Simulation summary

crystal; space group; method; B0 [GPa]
Tm5Co2Au; I4/mcm, #140; r2SCAN; 72